Simulation summary

- low-density amorphous structure of InGaZnO4 at 5.24 grams per cubic centimetre, Ga atom (neighbours O at 1.84, 1.86 and 1.96 Å; H at 1.57 Å; nearest metal In at 2.76 Å; 1.57 Å from the defect) at interstitial H (charge -1; as H on metal; nearest metals Ga at 1.6 Å, Ga at 2.5 Å, In at 2.7 Å, Ga at 3.2 Å and Ga at 3.8 Å): r²SCAN (remark: not checked against measurements; a learned potential made the glass; usually not the lowest form at this charge; without the cell's charged background, about 0.2 eV higher per unit of positive charge; with the core hole its sign may differ) initial-state Ga 1s binding-energy shift (relative to its element's mean in the defect-free film) 0.09 eV, initial-state Ga 1s binding-energy shift (relative to the same atom without the defect) -0.35 eV